First-principles data

Al₂O₃ (amorphous, 7.2 surface OH per nm²), surface Al atom (bonded to 5 O; 1.9 Å below the adsorbate-free surface's top heavy atom) beside intact adsorbed CF2, coverage 0.90 per nm² / HSE06 ΔSCF on r2SCAN+rVV10 geometries (remark: its lab check passed, but had no case like this; one small patch, and a learned potential made the glass; the surface is metastable, as it has a lower form; its calibration, in a metal, may not carry over; at best metastable, as a reacted form is lower; a bond of the surface opens) / EB(Al 2p3/2) (adsorbate-free surface E_vac = 0, calibrated to one experimental line) 79.67 eV